Simulation summary

1. hydroxylated monoclinic HfO2(-111), with 2.3 terminal OH and 2.3 bridging OH per nm², surface O atom (bonded to 3 Hf, and to Si of the adsorbate; 1.2 Å below the adsorbate-free surface's top heavy atom) beside intact adsorbed Si(OEt)4, coverage 0.76 per nm²: PBEsol ΔSCF on r2SCAN+rVV10 geometries (remark: its lab check passed, but had no case like this) O 1s binding energy (referenced to the vacuum level of the adsorbate-free surface, calibrated to one measured line) 535.59 eV, O 1s CLS relative to the substrate component 0.24 eV
2. aqueous half-reaction [Co(H3SiO4)(H2O)5]²⁺ + e⁻ ⇌ [Co(H3SiO4)(H2O)5]⁺, ligand, in any protonation state: silicate: ωB97M-V/C-PCM//B3LYP-D4 with no outer waters and a literature proton hydration energy (remark: the same calculation in ωB97M-V/SMD missed its lab check) standard electrode potential vs SHE 2.54 V
3. Ge-substituted 3C-SiC (F-43m) at a doping level of 3.0×10²¹ atoms/cm³ (6.25% of C lattice positions), periodically repeated neutral dopants, lattice constants fixed at the undoped r2SCAN values, no SOC: LAK on r2SCAN geometries (remark: not checked against measurements) mean energy of the Ge p level in the valence band (above the valence band edge) -0.67 eV, bottom of the Ge p level in the valence band (above the valence band edge) -1.03 eV, top of the Ge p level in the valence band (above the valence band edge) -0.27 eV, filling of the Ge p level in the valence band 100 %, share on Ge of the Ge p level in the valence band 30 %
4. reactant complex of the gas-phase reaction Ru(C2H5)Cp(CO) + B(OH)(OSiH3)2 → RuH(OB(OSiH3)2)(C2H5)Cp(CO), singlet; second reactant: a molecular model of boron's hydroxyl; surface modeled: silica: PBE0-D3(BJ)//ωB97X-D3(BJ) (remark: not checked against measurements) ΔH_298 with respect to the isolated reactants -32.4 kJ/mol
5. aluminum arsenide (F-43m), 1/6[11-2](111) slip, glide-set plane, n-type with a carrier density of 10×10²⁰ cm^-3: PBEsol on r2SCAN geometries (remark: not checked against measurements) unstable stacking energy, atoms relaxed only perpendicular to the fault plane 1278 mJ/m², generalized stacking fault energy (GSFE) at the end of the slip path, relaxed only normal to the fault plane 45.2 mJ/m²
6. substitutional Ge impurity at a lattice site 2.2 Å beneath the (110) surface of W: r2SCAN+rVV10 on rescaled rev-vdW-DF2 geometries (remark: the same calculation in rev-vdW-DF2 missed its lab check on pure metals) E_sub (Ge replacing W, solid Ge and W as references) 1.35 eV, energy of segregation from the corresponding site 4.4 Å deep to this site (negative if favorable) 0.18 eV
7. Cr-doped monoclinic Hf₀.₅Zr₀.₅O₂ (P21/c) with Cr on 18.8% of cation sites and charge-compensating vacancies on 4.69% of O sites, cell and ions relaxed to zero stress, single Hf₁₃Zr₁₃Cr₆O₆₁ SQS cell: r2SCAN+rVV10 (remark: the atoms moved further after the cell was relaxed, which leaves some stress) ρ 7.356 g cm⁻³, effective frequency of the polar phonons 343 cm⁻¹
8. Si₄O₅N₂ (amorphous), one NH3 molecule, most favorable site in one cell, center to nearest glass atom 2.41 Å before insertion, shortest contact after insertion 1.53 Å for H–O: PBE0-D3(BJ) on r2SCAN+rVV10 geometries (remark: not checked against measurements; a learned potential made the glass; bonds of the glass change) insertion energy (from the gas phase, negative when bound) -1.24 eV